First-principles data

BiSb₃S₆ (P2₁/m), (101̄) surface plane, outermost layer Sb, subsurface S and S, from the bulk band edges; r²SCAN+rVV10; VBM depth below vacuum 5.04 eV
CsTiBr₃ (C2/m), (201̄) surface plane, outermost layer a half-occupied layer of Br, subsurface CsBr, from the bulk band edges; r²SCAN+U+rVV10; VBM depth below vacuum 4.69 eV